At the PBEsol level, Co in P63/mmc (in uniaxial strain normal to (0001), lateral lattice held) shows a magnetic moment (per 2-atom cell, at 0% tensile strain) of 3.14 μB, a magnetic moment (per 2-atom cell, at 1.2% tensile strain) of 3.17 μB, a magnetic moment (per 2-atom cell, at 3% tensile strain) of 3.2 μB, a magnetic moment (per 2-atom cell, at 6% tensile strain) of 3.27 μB and a magnetic moment (per 2-atom cell, at 9% tensile strain) of 3.32 μB.